Formula	Symmetry	System	Theory	Remark	Surface energy [J/m2]
(100) Li₂BaGeO₄ surface	I4̄2m	d_slab = 10.8 Å	hybrid DFT (HSE06)	-	0.76
(112̄0) ULa₂O₆ surface	P3̄m1	d_slab = 5.9 Å	HISS+SOC	doubtful: it includes the strain energy of another functional's geometry	0.72
Ta3As	I-4	(110) surface, 14.5 Å film	r2SCAN+SOC	doubtful: it includes the strain energy of another functional's geometry	1.91
IrCoPtAl	P4mm	(110) surface, 7.8 Å film	DFT (LDA)	doubtful: it includes the strain energy of another functional's geometry	2.75
(100) BaMnP surface	P4/nmm	d_slab = 9.4 Å	hybrid DFT (HSE06)	doubtful: it includes the strain energy of another functional's geometry	0.68
(100) MgZn₂Al₂ surface	I4/mmm	d_slab = 5.8 Å	DFT (r2SCAN)	-	1.10
(112̄0) InGa₂AlP₄ surface	P3m1	d_slab = 7.8 Å	BLYP+D3(BJ)	doubtful: it includes the strain energy of another functional's geometry	1.01
Ca4In2O	I41/amd	(110) surface, 8.6 Å film	SevenNet-0 (machine-learned potential)	-	0.56